{"compound": "HfSSe", "system": "neutral Se vacancy (V_Se) in a sheet, 36 atoms per supercell", "method": "LDA", "work function [eV]": 5.09}
{"compound": "In2GaAlN4", "space_group": "P3m1", "method": "PBE", "volume [Å³ per atom]": 13.5}
{"compound": "ZnGeN2", "space_group": "R3m", "system": "(11-20) surface, 6.4 Å film", "method": "r²SCANh", "theoretical band gap [eV]": 1.56, "expt.": "bulk ZnGeN2 (Pna21): band gap = 3.4 eV (direct)"}
{"compound": "PdPtTe4(001) slab", "space_group": "P21/c", "system": "9.8-Å-thick slab", "method": "LAK", "work function [eV]": 4.46}
{"compound": "L10 PtCo(110) slab", "system": "9.5-Å-thick slab", "method": "rVV10", "density of states within about 0.2 eV of the Fermi level [states/eV per atom]": 1.374, "spin polarisation near the Fermi level [%]": -67.94, "largest spin moment on one atom [μB]": 2.011}
{"compound": "Ti2TaNbRu4", "space_group": "R-3m", "system": "neutral Ti-on-Nb antisite, 32-atom cell", "method": "r2SCAN", "density of states within about 0.4 eV of the Fermi level [states/eV per atom]": 0.967}
{"compound": "YbScSi2", "space_group": "Amm2", "system": "Ga substituting for Si (8-fold site), under +0.75% of biaxial strain in the (100) plane (on the ordered crystal's own axes), 12.5% Ga", "method": "PBE", "density of states within about 0.4 eV of the Fermi level [states/eV per atom]": 0.599}
{"compound": "nickel monoboride (NiB)", "space_group": "Cmcm", "system": "(001) face, 7.5-Å-thick slab", "method": "PBE", "mean distance to the nearest neighbour [Å]": 1.934, "distance between the film's outermost nuclei [Å]": 5.835, "shortest distance between two atoms [Å]": 1.777}
{"compound": "Ga2InSe2S", "system": "two-dimensional structure", "method": "r2SCAN", "ionization potential [eV]": 6.10}
{"compound": "ordered Ba0.5Sr0.5TiO3", "space_group": "I4mm", "system": "P at the O position (P_O) (6-fold site), 1 of 24 replaced", "method": "PBEsol", "theoretical widest gap near the Fermi level [eV]": 0.450, "theoretical gap between filled and empty levels [eV]": 0.232, "expt.": "Ba0.5Sr0.5TiO3 (alloy, Pm-3m): optical gap = 3.96 eV (film)"}
{"compound": "In2Ni4Zr2CdAl", "space_group": "Amm2", "method": "LDA", "remark": "doubtful: the average over energy may be far from the value at the Fermi level itself, and can even change the other way", "density of states within about 0.4 eV of the Fermi level [states/eV per atom]": 0.572}
{"compound": "ordered TiNCl0.5Br0.5", "space_group": "Pmm2", "method": "RPBE", "remark": "doubtful", "hole mass (harmonic mean over directions) [m_e]": 0.299}
{"compound": "Ti2N2O", "space_group": "Cmc21", "method": "WC", "mean electron effective mass [electron masses]": 0.91}
{"compound": "Nb2PdS3Se3", "space_group": "Cm", "system": "two-dimensional structure, 1 monolayer", "method": "PBE+D3(BJ)", "cleavage energy [J/m²]": 0.53}
{"compound": "GaYSc6N8", "space_group": "P-1", "method": "PBEsol", "remark": "doubtful: it relaxed to a cell whose proportions differ from the given one's by over 8%", "mean electron effective mass [electron masses]": 0.20}
{"compound": "TaSiC2(11-20) slab", "space_group": "P3m1", "system": "4.8-Å-thick slab", "method": "PBE", "work function [eV]": 4.23}
{"compound": "Ga4C3(11-20) slab", "space_group": "R-3m", "system": "5.1-Å-thick slab", "method": "PET-OMAD-S (machine-learned potential)", "surface energy [J/m²]": 1.50}
{"compound": "TiIrO4", "space_group": "Cmmm", "system": "N substituting for O (next to 1 Ir and 2 Ti), 1 in 16", "method": "PBE", "remark": "doubtful: it includes the strain energy of another functional's geometry", "substitution energy [eV]": 3.09}
{"compound": "ZnSn3O4", "space_group": "I4mm", "method": "PBE+D3(BJ)", "formation energy [eV per atom]": -1.27}
{"compound": "Ni2Ir3RuSi3", "space_group": "P3m1", "system": "Ag at the Ir position (Ag_Ir) (next to 3 Ni, 1 Ru and 6 Si), 1 of 12 replaced", "method": "r2SCAN", "lattice constant a [Å]": 3.870, "lattice constant c [Å]": 9.977, "mean distance from the doped site to its 10 nearest neighbours [Å]": 2.689, "change in volume per atom [%]": 1.046}
{"compound": "BiSb3Se2Te4", "space_group": "Cm", "method": "LAK", "theoretical widest gap near the Fermi level [eV]": 0.264, "theoretical gap between filled and empty levels [eV]": 0.264}
{"compound": "Al4Ni3(001) slab", "space_group": "C2/m", "system": "4.5-Å-thick slab", "method": "PBEsol", "theoretical band gap [eV]": 0.00}
{"compound": "MnP-type zirconium monotelluride(001) slab", "space_group": "Pnma", "system": "14.1-Å-thick slab", "method": "PBE", "surface energy [J/m²]": 1.03}
{"compound": "PdPtSi2", "space_group": "Pmn21", "method": "PET-OMat-S (machine-learned potential)", "bulk modulus [GPa]": 158}